{"formula": "Sr₉O₆N₂", "sg": "#162", "case": "(112̄0)-oriented surface", "xc": "DFT (r2SCAN)", "surface energy σ [J/m^2]": 0.8}